* polar orthorhombic Hf0.5Zr0.5O2 (space group 29) with cation-site Ba at 3.12% and compensating O vacancies on 1.56% of the O sublattice, (111) film at +3% biaxial strain, one quasi-random Zr16Hf15BaO63 cell, single domain, axis 1 the long one and 3 along the polarization as counted from fluorite: r2SCAN+rVV10 (remark: not checked against measurements; functionals disagree widely) piezoelectric constant e33 -1.86 C/m²
* polar orthorhombic HfO2 (space group 29) with cation-site In at 6.25% and compensating O vacancies on 1.56% of the O sublattice, (111) film at -2% biaxial strain, one quasi-random Hf30In2O63 cell, single domain, axis 1 the long one and 3 along the polarization as counted from fluorite: DFT (PBEsol) (remark: not checked against measurements) piezoelectric constant e33 -1.45 C/m², piezoelectric constant e31 -1.10 C/m², piezoelectric constant e32 -1.27 C/m², piezoelectric constant e15 -0.05 C/m², piezoelectric constant e24 0.71 C/m²
* polar orthorhombic HfO2 (space group 29) with cation-site Sr at 3.12% and compensating O vacancies on 1.56% of the O sublattice, (001) film at -1% biaxial strain, one quasi-random Hf31SrO63 cell, single domain, axis 1 the long one and 3 along the polarization as counted from fluorite: r2SCAN+rVV10 (remark: not checked against measurements) piezoelectric constant e33 -1.13 C/m², piezoelectric constant e31 -1.10 C/m², piezoelectric constant e32 -1.53 C/m², piezoelectric constant e15 -0.13 C/m², piezoelectric constant e24 0.62 C/m²
* wz-GaN, (0001) film at -2% biaxial strain, single domain: DFT (LDA) (remark: not checked against measurements) piezoelectric constant e33 0.62 C/m², piezoelectric constant e31 -0.66 C/m², piezoelectric constant e15 -0.43 C/m², piezoelectric constant e31,f of a clamped film -0.81 C/m²
* polar orthorhombic (Pca21) Hf0.5Zr0.5O2 with La on 12.5% of the cation sites and W on 6.25% of the cation sites, stress-free, one quasi-random Hf13Zr13La4W2O64 cell, single domain, axis 1 the long one and 3 along the polarization as counted from fluorite: DFT (PBEsol) (remark: not checked against measurements) piezoelectric constant e33 -1.75 C/m², piezoelectric constant e31 -1.96 C/m², piezoelectric constant e32 -1.19 C/m², piezoelectric constant e15 -0.23 C/m², piezoelectric constant e24 0.58 C/m²
* Lu-doped wurtzite Al0.83Sc0.17N with Lu on 12.5% of cation sites, stress-free, one quasi-random Al34Sc8Lu6N48 cell, single domain: r2SCAN+rVV10 (remark: not checked against measurements) piezoelectric constant e33 2.30 C/m², piezoelectric constant e31 -0.74 C/m², piezoelectric constant e15 -0.26 C/m², piezoelectric constant e31,f of a clamped film -2.05 C/m²
* Sc-doped wurtzite GaN with Sc on 41.7% of cation sites, (0001) film at -1% biaxial strain, one quasi-random Ga28Sc20N48 cell, single domain: DFT (r2SCAN) (remark: not checked against measurements) piezoelectric constant e33 1.48 C/m², piezoelectric constant e31 -0.57 C/m², piezoelectric constant e15 -0.28 C/m², piezoelectric constant e31,f of a clamped film -1.39 C/m²
* Y-doped wurtzite Zn0.67Mg0.33O with Y on 12.5% of cation sites and charge-compensating vacancies on 6.25% of cation sites, stress-free, one quasi-random Zn23Mg16Y6O48 cell, single domain: DFT (LDA) (remark: not checked against measurements) piezoelectric constant e33 1.58 C/m², piezoelectric constant e31 -0.68 C/m², piezoelectric constant e15 -0.58 C/m², piezoelectric constant e31,f of a clamped film -1.57 C/m²
* Si-alloyed polar Pca2₁ ZrO2 with Si on 6.25% of cation sites, (111) film at 0% biaxial strain, one quasi-random Zr30Si2O64 cell, single domain, axis 1 the long one and 3 along the polarization as counted from fluorite: DFT (r2SCAN) (remark: not checked against measurements; the polar phase is strongly distorted) piezoelectric constant e33 -1.50 C/m², piezoelectric constant e31 -1.79 C/m², piezoelectric constant e32 -1.54 C/m², piezoelectric constant e15 -0.33 C/m², piezoelectric constant e24 0.88 C/m²
* La-doped wurtzite GaN with La on 33.3% of cation sites, (0001) film at +2% biaxial strain, one quasi-random Ga32La16N48 cell, single domain: r2SCAN+rVV10 (remark: not checked against measurements; functionals disagree widely) piezoelectric constant e33 1.44 C/m²
* Ce-alloyed polar Pca2₁ ZrO2 with Ce on 18.8% of cation sites, stress-free, one quasi-random Zr26Ce6O64 cell, single domain, axis 1 the long one and 3 along the polarization as counted from fluorite: DFT (LDA) (remark: not checked against measurements) piezoelectric constant e33 -1.30 C/m², piezoelectric constant e31 0.36 C/m², piezoelectric constant e32 -1.00 C/m², piezoelectric constant e15 0.05 C/m², piezoelectric constant e24 0.89 C/m²
* polar orthorhombic (Pca21) HfO2 with Be on 3.12% of the cation sites and compensating vacancies on 1.56% of the O sites, stress-free, one quasi-random Hf31BeO63 cell, single domain, axis 1 the long one and 3 along the polarization as counted from fluorite: hybrid DFT (HSE06) (remark: not checked against measurements) piezoelectric constant e33 -1.59 C/m², piezoelectric constant e31 -1.86 C/m², piezoelectric constant e32 -1.48 C/m², piezoelectric constant e15 -0.25 C/m², piezoelectric constant e24 0.46 C/m²